thermal ALD of TiSi2 on Si/Ti-terminated C54-TiSi2(131) (axes a < b < c) from Ti(CH3CH(CH3)O)4, then SiCl4, then H2, doses: 10 Pa for 2 s then 100 Pa for 10 s then 100 Pa for 10 s, with 5 s purges | a mean-field microkinetic model on r²SCAN+rVV10//rev-vdW-DF2 (worse than guessing on published processes) (remark: this model missed its lab check; growth from the precursor alone may be false; the model has no sink for the precursor's carbon, so any that stays limits growth; saturation is unsure, as dense layers rebuild the surface; no growth of TiSi2, with solid SiO2 favoured; that may be false, as this functional puts deposition too far uphill) | net Si growth per cycle (100 °C) 0.00 atoms/nm² | net Ti growth per cycle (100 °C) 0.00 atoms/nm² | net Si growth per cycle (200 °C) 0.00 atoms/nm² | net Ti growth per cycle (200 °C) 0.00 atoms/nm²